Calculated properties

C14H8ClCrHgNO3 [P2_1]
functional: HSE
calculated lowest direct bandgap: 3.32 eV
calculated band gap including spin-orbit coupling: 3.27 eV
calculated Eg^dir (with SOC): 3.31 eV